First-principles data

Task: estimate the MS0 result for hexagonal Al3Ga2CuY3 (P-62m).
Answer: cell volume per atom 19.8 Å³/atom